First-principles data

With r²SCANh, we obtain for KNaNb2O6 (R3) a formation energy of -2.73 eV/atom.
Calculations on rock-salt LuN with r²SCAN+rVV10 yield a formation energy of -2.16 eV/atom. Measurements on LuN (Fm-3m) find a formation enthalpy of -339 kJ/mol (rock salt).
With DFT (r2SCAN), we obtain for CuCeP (P6_3/mmc, no. 194) a formation energy of -1.08 eV/atom.
Calculations on TaLiN2 (Fd-3m, no. 227) with DFT (r2SCAN) yield a formation energy of -1.22 eV/atom.